Simulation summary

We ran PET-MAD-S 1.6 (machine-learned potential) on SrHfF6 (space group R-3) (remark: without LO-TO splitting) and found that its top zone-centre optical mode is 624 1/cm.
When In2AlGaSe4 (space group P1) is calculated with DFT-PBEsol, the calculated band gap E_g is 0.26 eV.